Calculated properties

crystal & method & remark & 0 K thermochemical limit for the reaction [eV] \\
\hline
gas-phase EI fragmentation pathway RhCl(OH) + e⁻ → [RhCl]⁺ + OH + 2e⁻ & r²SCAN-D4//ωB97X-D3(BJ) & not checked against measurements & 11.98 \\
the gas-phase dissociative ionization e⁻ + Hf(OMe)3(SMe) → Hf(OMe)2(SMe) + OCH3⁺ (rearranged) + 2 e⁻ & B2GP-PLYP-D3(BJ)//ωB97X-D3(BJ) & not checked against measurements & 12.46 \\
the gas-phase dissociative electron attachment e⁻ + Ge(OMe)3 → Ge(OMe)2 + OCH3⁻ & B2GP-PLYP-D3(BJ)//ωB97X-D3(BJ) & not checked against measurements & 0.02 \\
the gas-phase dissociative electron attachment e⁻ + PdO(OH) → PdO⁻ + OH & B2GP-PLYP-D3(BJ)//ωB97X-D3(BJ) & not checked against measurements; spin-contaminated & 1.36 \\